{"compound": "(SF3)(BF4)", "space_group": "Pnma", "system": "element: S", "method": "the Bethe-Salpeter equation for an X-ray absorption spectrum (on r2SCAN's bands)", "S K-edge XANES first-peak cross section (BSE) [Mb]": 1.46}